Calculated properties

With DFT-PBEsol, we obtain for the band of the Si-O stretch of OH bonded to Si (mixed with the bend of OH bonded to Si; motion of the slab's own bonds; the lower in wavenumber of 2 such; one mode per cell) at the reacting site before the step O-H* + (O)2MoCl3* → (O)3MoCl2* + HCl (earlier: MoCl5 binds at O-H and loses Cl as HCl, then the grafted group loses Cl as HCl to another O-H) on a-SiO2 surface at a coverage of 4.1 OH/nm² (computational cell 1.5 nm² in area) (remark: such values missed their lab check in r2SCAN+rVV10; one small patch, and a learned potential made the glass) a harm. freq. of 872 cm⁻¹.